First-principles data

interstitial O near the interface of SiO2 on the polar faces of 4H-SiC, 7.2 Å into the 4H-SiC from interface 1, the Si face, (0001), of 4H-SiC against SiO2, bonded to 1 C + 2 Si at charge +2, bonded to 4 Si at charge -2 | hybrid DFT (HSE06) (remark: one site in one model; a metastable level; this method missed its lab check) | optical transition level for charge -1 → -2 above E_V of 4H-SiC: 1.91 eV | E_relax after vertical transition (-1 → -2): 1.01 eV | ΔQ (-1/-2): 1.8 amu^½ Å